DFT results

compound	space group	functional	result
In-Ga-Bi compound In4GaBi3	C2/m, No. 12	r²SCAN+rVV10	ρλ along the worst axis 18.5 ×10⁻¹⁶ Ω m²
Ag2Ni2SbO6	C2/m	r²SCAN+U	ρλ along the worst axis 164 ×10⁻¹⁶ Ω m²
Nb-Ru-Pt compound Nb2Ru3Pt3	Pmmm, No. 47	DFT-r2SCAN	ρλ along the worst axis 18.4 ×10⁻¹⁶ Ω m²
magnesium manganese tantalum nitride (Mg3MnTa2N6)	C2/m, No. 12	DFT-r2SCAN	ρλ along the worst axis 278 ×10⁻¹⁶ Ω m²
europium gallium arsenide (Eu3Ga2As4)	C2/c, No. 15	r²SCAN+rVV10	ρλ along the worst axis 871 ×10⁻¹⁶ Ω m²; degree of spin polarization of the current 100 %
V-Mo-Al compound V6MoAl	Amm2, No. 38	DFT-r2SCAN	ρλ along the worst axis 17.9 ×10⁻¹⁶ Ω m²
thallium actinium manganese oxide (TlAcMn2O6)	Imm2, No. 44	r²SCAN+U	ρλ along the worst axis 30.3 ×10⁻¹⁶ Ω m²; degree of spin polarization of the current 71 %
LaPt4CuGa2	R-3m	DFT-r2SCAN	ρλ along the worst axis 33.5 ×10⁻¹⁶ Ω m²